With DFT-r2SCAN, we obtain for Ni₈CuSn₂Sb (Cm, #8) a lattice constant a of 22.19 Å, a lattice constant b of 3.726 Å and a lattice constant c of 3.742 Å. With DFT-r2SCAN, we obtain for Ga substituting for B in CuHg2BSe4 (I-4) (1 in 5) a lattice constant a of 5.799 Å, a lattice constant c of 10.95 Å, a mean distance from the doped site to its 4 nearest neighbours of 2.404 Å and a change in volume per atom of 2.547 %. With DFT-r2SCAN, we obtain for a Ga substitutional on Al (next to 6 Al and 6 Cu) in NiCu₂Al₂ (R3m, #160) (1 of 14 replaced) a lattice constant a of 2.681 Å, a lattice constant c of 30.29 Å, a mean distance from the doped site to its 12 nearest neighbours of 2.639 Å and a change in volume per atom of 0.000 %. Calculations on a Hf substitutional on vanadium in VZn₇ (Fm3̄m, #225) (1 of 4 replaced) with DFT-r2SCAN yield a lattice constant a of 7.711 Å, a mean distance from the doped site to its 12 nearest neighbours of 2.806 Å and a change in volume per atom of 2.849 %. With DFT-r2SCAN, we obtain for Bi substituting for As (site 1 of 3) in B6PAs3Sb2 (P3m1) (1 in 12) a lattice constant a of 3.494 Å, a lattice constant c of 17.10 Å, a mean distance from the doped site to its 4 nearest neighbours of 2.278 Å and a change in volume per atom of 1.769 %. Calculations on a Se substitutional on C in Ti₂AlC MAX phase (P6₃/mmc, #194) (1 of 8 replaced) with DFT-r2SCAN yield a lattice constant a of 3.102 Å, a lattice constant c of 13.76 Å, a mean distance from the doped site to its 6 nearest neighbours of 2.336 Å and a change in volume per atom of 3.428 %. With DFT-r2SCAN, we obtain for S substituting for P in Na3Sr3P2Sb (P31m) (1 in 6) a lattice constant a of 7.777 Å, a lattice constant c of 4.684 Å, a mean distance from the doped site to its 9 nearest neighbours of 3.216 Å and a change in volume per atom of -0.265 %. With DFT-r2SCAN, we obtain for a Sc substitutional on Hf in half-Heusler HfRhAs (1 of 8 replaced) a lattice constant a of 6.047 Å, a mean distance from the doped site to its 4 nearest neighbours of 2.652 Å and a change in volume per atom of 0.115 %. With DFT-r2SCAN, we obtain for RhCoNi₄Al₆ (Pmm2, #25) a lattice constant a of 2.920 Å, a lattice constant b of 5.754 Å and a lattice constant c of 8.581 Å. With DFT-r2SCAN, we obtain for Sn substituting for Sb (site 1 of 2) in Sc8BiSb5 (I-4) (1 in 10) a lattice constant a of 8.754 Å, a lattice constant c of 8.697 Å, a mean distance from the doped site to its 8 nearest neighbours of 3.013 Å and a change in volume per atom of 0.166 %. Calculations on In substituting for Ge (5-fold site) in Y2TaPt4Ge3 (C222) (1 in 9) with DFT-PBEsol yield a lattice constant a of 5.847 Å, a lattice constant b of 5.823 Å, a lattice constant c of 10.95 Å, a mean distance from the doped site to its 5 nearest neighbours of 2.653 Å and a change in volume per atom of 1.428 %. With DFT-r2SCAN, we obtain for Sn substituting for In in Co4InSe8 (F-43m) (1 in 4) a lattice constant a of 10.24 Å, a mean distance from the doped site to its 4 nearest neighbours of 2.537 Å and a change in volume per atom of 0.365 %. With DFT-r2SCAN, we obtain for an Ag substitutional on Pt (next to 12 Pt) in Ru₂Pt₃ (R3̄m, #166) (1 of 21 replaced) a lattice constant a of 2.729 Å, a lattice constant c of 34.05 Å, a mean distance from the doped site to its 12 nearest neighbours of 2.801 Å and a change in volume per atom of 0.252 %. Calculations on Si₆C₅Ge (C222, #21) with DFT-r2SCAN yield a lattice constant a of 4.563 Å, a lattice constant b of 13.60 Å and a lattice constant c of 4.561 Å. Calculations on a Sb substitutional on Sn (site 4 of 6) in ordered Sn₀.₅Ge₀.₂₅Si₀.₂₅ (Pm, #6) (1 of 12 replaced) with DFT-r2SCAN yield a lattice constant a of 7.482 Å, a lattice constant b of 4.305 Å, a lattice constant c of 10.51 Å, a mean distance from the doped site to its 4 nearest neighbours of 2.766 Å and a change in volume per atom of 0.813 %. With DFT-r2SCAN, we obtain for a Cd substitutional on Al (site 2 of 2) in La₉Al₃N₂ (P3̄m1, #164) (1 of 6 replaced) a lattice constant a of 7.196 Å, a lattice constant c of 8.846 Å, a mean distance from the doped site to its 12 nearest neighbours of 3.638 Å and a change in volume per atom of 0.541 %.